When BaTaS3 (P6_3/mmc) is calculated with PET-OMat-S (machine-learned potential), the formation energy is -1.51 eV/atom.

We ran PBE on In2GaPSb2 (P3m1) and found that its elastic constant C44 is 22.27 GPa, its Poisson's ratio (Hill average) is 0.270, its Vickers hardness (empirical estimate) is 3.685 GPa, its longitudinal speed of sound in a polycrystal is 3.897 km/s, its transverse speed of sound in a polycrystal is 2.188 km/s and its elastic Debye temperature is 230.4 K.